Computed values

Within RPBE//rev-vdW-DF2, the reaction Co(tmeda)Cl2* + H* → Co(tmeda)Cl* + HCl* on Co/Si-terminated CoSi2(110) (tmeda: tetramethylethylenediamine) (remark: the path's real top is probably higher; probably too high; only an estimate, as no saddle converged) is found to have a barrier height from the separately adsorbed reactants of 0.34 eV.
Within PBE0-D3(BJ) on r2SCAN+rVV10 geometries, the reaction Sn-O + HF → Sn-F + H-O of one molecule with one Sn-O bond in amorphous ZnSnO3 network (at a representative 2.08 Å Sn–O bond, with the attacked Sn coordinated by 6 O, and the leaving O by 2 Zn and 2 Sn at 100°, 102° and 129° to that bond) (remark: a learned potential made the glass; the molecule falls apart with no barrier; the attacked bond doesn't fully break) is found to have a calculated Γ-point band gap of the product supercell of 3.05 eV.
a free-standing (0001) film of 7 cation layers cut from wurtzite (P63mc) ZnO (2×2 cell, with 2 × (OH⁻ added on the positive face and H⁺ added on the negative face), doped with 1 In for Zn and 1 N for O per 36 Å² cell, dopants in the middle layers) was studied in PBEsol on r2SCAN+rVV10 geometries (remark: not checked against measurements), where its solution energy (taking up bixbyite In2O3 and NH3 and giving off wurtzite ZnO and H2O) equals 1.952 eV per In.
A P-vacancy complex in Ge (lattice parameters fixed at measured values, defect charge -2, total spin 1/2, approximate point group Cs) was studied in PBEsol on HSE06 geometries (remark: probably depends on the cell's size; sensitive to the k-mesh), where its total net spin on germanium atoms equals 0.99 electrons and its total net spin on phosphorus atoms equals 0.01 electrons.
The reaction ZrBr2* + F* + SiBr4(g) → ZrBr3* + SiFBr3(g) at a top Zr atom (originally bonded to 6 F) on amorphous ZrF4 (1.39 nm² cell) was studied in RPBE//r2SCAN+rVV10 (remark: not checked against measurements; a state may be metastable; one site of one small amorphous model), where its ligand uptake energy (negative = exothermic) equals 0.49 eV.
Within r2SCAN+rVV10, an adsorbed Ru cluster of 5 atoms on fluorinated alpha-Al2O3 (0001) having 15.3 F/nm² in bridging positions (lowest-energy 3D or upright configuration) is found to have a minimum intra-cluster Ru-Ru bond length of 2.24 Å, a minimum distance to surface F atoms of 2.60 Å, a total Bader charge of the cluster of 0.07 e, a Σm_Hirshfeld over the cluster atoms (spin only) of 0.1 Bohr magnetons and a binding energy of the cluster to the surface, relative to the free cluster in the same frozen geometry (positive if bound) of 0.72 eV.
A Ga atom (neighbours O at 1.83, 1.83 and 1.94 Å; H at 1.60 Å; nearest metal Zn at 2.80 Å; 1.6 Å from the defect) at an O vacancy holding one H (charge +1; as H on metal; the missing O was bonded to 2 Ga and 2 Zn; nearest metals Ga at 2.2 Å, Zn at 2.4 Å, Ga at 2.4 Å, Zn at 2.6 Å and Ga at 3.5 Å) in Ga-Zn-O in the amorphous phase (Ga:Zn at. ratio 2:1) was studied in HSE06 ΔSCF on r2SCAN geometries (remark: not checked against measurements; a learned potential made the glass; without the cell's charged background, about 0.2 eV higher per unit of positive charge), where its EB(Ga 2p) − ⟨EB(Ga 2p, defect-free film)⟩ equals -0.02 eV.
Within DD-PBE0 on r2SCAN geometries, an extra Sr atom in amorphous AlN (charge +2, mean over cells) (remark: not checked against measurements; a learned potential made the glass; a lower path may be missing) is found to have a ΔE‡ for 10 Å migration from the lowest-energy site of 4.28 eV.
the reaction Al(dmap)(CH3)2* → Al(CH3)2* + dmap* on Al/Ni-terminated NiAl(110) precovered with 2.4 dmap per nm² (1.64 nm² cell, dmap: 1-dimethylamino-2-propoxide) was studied in harmonic transition-state theory on RPBE//rev-vdW-DF2 (remark: the layer has a lower arrangement that the search missed; the layer rearranges into a higher form than its reference, and a lower one may exist; may be too fast, as any rise to the separated fragments isn't counted; the reactant is unbound in this method, so this means little), where its log10 of the forward rate coefficient in s⁻¹ at 200 °C equals -19.4, its log10 of the forward rate coefficient in s⁻¹ at 300 °C equals -14.1 and its log10 of the forward rate coefficient in s⁻¹ at 400 °C equals -10.3.
Within rev-vdW-DF2, the reaction AlH3(N(CH3)3)* → AlH2(N(CH3)3)* + H* on a rhodium (111) surface precovered with 6.0 Cl nm⁻² (in-plane cell area 1.01 nm²) (remark: this method missed its lab check on clean surfaces' barriers; the saddle has no imaginary mode on a rigid slab; the saddle is mainly another motion than the bond's breaking) is found to have an apparent activation energy relative to the gas-phase reactant of -3.46 eV and a ΔETS relative to the clean surface (gas-phase reference for both) of 0.52 eV.
Within PBEsol, the band of the Si-O stretch of OH bonded to Si (mixed with the motion of the slab's own bonds; 5 modes per cell) at the reacting site after the step O-SiMe3* + Si2Cl6 → O-Si(SiCl3)Cl2* + SiMe3Cl (earlier: SiMe3(NMe2) binds at O-H and loses NMe2 as HNMe2; SiCl3 = trichlorosilyl) on α-cristobalite SiO2(101) surface with 4.9 single silanol groups per nm² (in-plane cell area of 1.6 nm²) (remark: such values missed their lab check in r2SCAN+rVV10; the product may have lower forms) is found to have an intensity-weighted harmonic frequency ΣI_iω_i/ΣI_i of 948 cm-1.
Within r2SCAN, a-In2O3:O_i (at a site where it rests at charge 0 as a peroxide ion, with O bonded to In at 2.20 Å, In at 2.49 Å, In at 2.58 Å, In at 2.65 Å, and O bonded to In at 2.21 Å, In at 2.27 Å, In at 2.31 Å, Fermi level at the conduction band minimum, against ½O2) (remark: a learned potential made the glass; not checked against measurements, and a related check on crystals missed; a single hole may be bound too weakly; one site in one model; a lower form of another sort isn't counted) is found to have an E_f (q = -1) of 0.65 eV.
Within r2SCAN+rVV10, trisilylamine adsorbed on a free monolayer of WSe2 (non-dissociative adsorption, θ = 0.66 nm⁻²) is found to have a surface deformation energy of 0.00 eV, a molecular deformation energy on adsorption of 0.05 eV, an interaction energy between the distorted adsorbate and distorted surface of -0.50 eV and a non-local van der Waals contribution to the adsorption energy of -0.37 eV.
Within ωB97M-V//r2SCAN+rVV10, F2 adsorption on GaN(0001) covered by OH on 0.75 and H2O on 0.25 of the top Ga atoms (non-dissociative adsorption, θ = 0.95 nm⁻²) (remark: not checked against measurements; the slab has an unscreened polarization field; the surface is metastable, as it has a lower form; at best metastable, as a reacted form is lower in r2SCAN+rVV10) is found to have a ΔE_ads (negative means binding) of 0.39 eV.
Within rev-vdW-DF2, Mo2 cluster adsorbed on monolayer WS2 (lowest-lying isomer found, unreacted with the support) (remark: the same calculation in r2SCAN+rVV10 missed its lab check) is found to have an Eb/n relative to isolated adatoms (positive = attractive) of 1.63 eV and an adatom detachment energy (one atom, final state an isolated adatom) of 3.25 eV.
A C atom (bonded to H and 2 N; C-N 1.32 to 1.34 Å) of intact adsorbed 1,2,4-triazole on clean Co(0001) (adsorption density 1.19 nm⁻²) was studied in r2SCAN ΔSCF on r2SCAN+rVV10 geometries (remark: its lab check passed, but had no case like this; a charge-transfer final state, so the main line may lie higher), where its C 1s binding energy (referenced to the Fermi level, calibrated to one measured line) equals 286.35 eV.